Calculated properties

(10$\bar{1}$0)-oriented NbSiC$_2$ surface [P6$_3$mc], film 5.5 angstroms in thickness by DFT (PBE) → E$_{vac}$ − E$_F$ 3.6 eV
Zr4PtZn, (100) film, about 11 Å thick ({001} on the underlying tetragonal axes), with Ta for the outermost Zr by DFT (PBEsol) → E$_{vac}$ − E$_F$ 3.8 eV
Ni, (0001) film, ~12 Å thick, outermost Ni replaced by Au by DFT (r2SCAN) → E$_{vac}$ − E$_F$ 5.0 eV
(11$\bar{2}$0)-oriented MnCo surface [P$\bar{6}$m2], film 3.7 angstroms in thickness by DFT (PBEsol) (remark: doubtful) → E$_{vac}$ − E$_F$ 4.7 eV
(100)-oriented WIrO$_4$ surface [P$\bar{4}$2$_1$m], film 6.9 angstroms in thickness by DFT (PBE) → E$_{vac}$ − E$_F$ 5.1 eV
(010)-oriented TiSi surface [Cmmm], film 12.4 angstroms in thickness by PBE+rVV10L → E$_{vac}$ − E$_F$ 3.7 eV
(101)-oriented YB$_2$C$_2$ surface [P4/mbm], film 5.8 angstroms in thickness by DFT (r2SCAN) → E$_{vac}$ − E$_F$ 3.4 eV
(010)-oriented ZrTiGe$_2$ surface [Amm2], film 5.8 angstroms in thickness by DFT-LDA → E$_{vac}$ − E$_F$ 3.8 eV
(110)-oriented half-Heusler NbRuSb surface [F$\bar{4}$3m], film 10.9 angstroms in thickness by SCAN → E$_{vac}$ − E$_F$ 4.2 eV
(111)-oriented fluorite-type CoSi$_2$ surface [Fm$\bar{3}$m], film 18.3 angstroms in thickness by DFT-LDA → E$_{vac}$ − E$_F$ 5.3 eV [measured: CoSi2 (Fm-3m): work function = 4.55 eV (polycrystal)]
(11$\bar{2}$0)-oriented AuAg surface [P$\bar{6}$m2], film 7.3 angstroms in thickness by PBEsol+D3(BJ) → E$_{vac}$ − E$_F$ 4.8 eV
(001)-oriented W$_2$MoSi$_6$ surface [C222], film 19.8 angstroms in thickness by DFT (r2SCAN) → E$_{vac}$ − E$_F$ 4.2 eV